First-principles data

cubic magnesium peroxide, (001)-plane biaxial strain: -3% by optB88-vdW (remark: without LO-TO splitting) => highest zone-center phonon 873 cm-1
AlFe$_9$Zn$_2$ (space group P$\bar{3}$m1) by r²SCAN => formation energy -0.1 eV/atom
Ti3NiRh2 (space group P4/mmm) by PET-OMat-S (machine-learned potential) => elastic constant C44 52.42 GPa, Poisson's ratio (Hill average) 0.383, longitudinal speed of sound in a polycrystal 5.471 km/s, transverse speed of sound in a polycrystal 2.381 km/s, elastic Debye temperature 328.4 K
Mn$_2$PdTi$_3$ (space group P4/mmm) by HSE06 => volume 14 Å³/atom
ilmenite-type CoMnO$_3$ by SevenNet-l3i5 (machine-learned potential) => volume 10 Å³/atom
AgAlMg$_2$Se$_4$ (space group I$\bar{4}$2m), (001)-plane biaxial strain: +2.4% by r²SCAN => volume 26 Å³/atom
zincblende aluminum nitride by PBEsol => shear modulus (Hill average) 119.7 GPa, Young's modulus (Hill average) 299.8 GPa, elastic constant C11 288.4 GPa, elastic constant C12 158.9 GPa, elastic constant C44 180.4 GPa, Poisson's ratio (Hill average) 0.253 [experiment: AlN (P63mc): shear modulus = 130 GPa, Young's modulus = 345 GPa (298 K), Poisson's ratio = 0.26]
ordered Mg$_{0.4}$Cd$_{0.6}$S$_{0.4}$Se$_{0.6}$ (space group R3m), lattice parameters set to Mg$_2$Zn$_3$S$_2$Se$_3$ values by HISS => calculated smallest direct gap 2.751 eV
CGeHf$_3$ (space group Cmcm) by r²SCAN+rVV10 => formation energy -0.9 eV/atom
ordered CuAlSe$_{0.5}$S$_{1.5}$ (space group C2) by r²SCAN => volume 19 Å³/atom
InNY$_3$ (space group Pm$\bar{3}$m), biaxially strained by +2.25% in the (001) plane, cell otherwise fixed by HSE06 (remark: without LO-TO splitting) => highest zone-center phonon 400 cm-1
ordered Si$_{0.5}$Ge$_{1.5}$N$_2$O (space group P1) by r²SCAN => density 4.362 g/cm³, mean distance to the nearest neighbour 1.739 Å, lattice constant a 5.351 Å, lattice constant b 5.537 Å, lattice constant c 5.802 Å, mean distance from Ge to its 4 nearest neighbours 1.819 Å
GeHfS$_6$Zr (space group P3m1) by LDA => volume 20 Å³/atom
ordered AgGaS$_{0.5}$Se$_{1.5}$ (space group C2), (001)-plane biaxial strain: +1.6% by r²SCAN => volume 24 Å³/atom
GaN$_3$Sc$_2$ (space group C2/m) by r²SCAN => formation energy -1.5 eV/atom
IrAsTe (space group Pmn21), +2% biaxial strain in the (100) plane by SCAN0 => volume 20 Å³/atom
AlGaLaPd (space group R3m) by r²SCAN => density of states within about 0.2 eV of the Fermi level 0.597 states/eV per atom, mean Fermi velocity 4.218 10⁵ m/s, Drude plasma energy (mean over directions) 4.165 eV, Drude plasma energy (in the basal plane) 4.768 eV, Drude plasma energy (along c) 2.566 eV, resistivity times mean free path, ρλ (mean over directions) 16.56 10⁻¹⁶ Ω m²
Li$_2$S$_3$Si (space group Cmc2$_1$), 8 GPa by r²SCAN+D3(BJ) => static dielectric constant 6
AsIn$_5$N$_2$P$_2$ (space group Imm2) by r²SCAN (remark: without LO-TO splitting) => highest zone-center phonon 481 cm-1
AsBi$_2$GaIn$_2$ (space group Imm2), lattice parameters set to In$_2$GaAsSb$_2$ values by r²SCAN+D3(BJ) => density of states within about 0.2 eV of the Fermi level 0.051 states/eV per atom
Au$_2$CaGeSe$_2$Te$_2$ (space group C2) by HSE06 (remark: doubtful: the cells may differ in a second way, such as a distortion that only some of them made, so their differences needn't come from the stated change) => calculated band gap 2.1 eV
La$_2$O$_6$PbSn (space group R3) by PBEsol => elastic constant C13 75.43 GPa, elastic constant C33 79.93 GPa, elastic constant C44 39.40 GPa, Poisson's ratio (Hill average) 0.340, longitudinal speed of sound in a polycrystal 4.432 km/s, transverse speed of sound in a polycrystal 2.181 km/s
AlCd$_2$NaS$_4$ (space group I$\bar{4}$2m) by r²SCAN => lowest optical phonon at the zone centre (negative if imaginary) 62.81 cm⁻¹, mean electronic relative permittivity 4.557, long-wavelength refractive index (mean over directions) 2.135, birefringence (extraordinary less ordinary index) -0.031
Ru$_3$Zn (space group I4/mmm) by r²SCAN+SOC => density of states within about 0.2 eV of the Fermi level 1.039 states/eV per atom, mean Fermi velocity 3.921 10⁵ m/s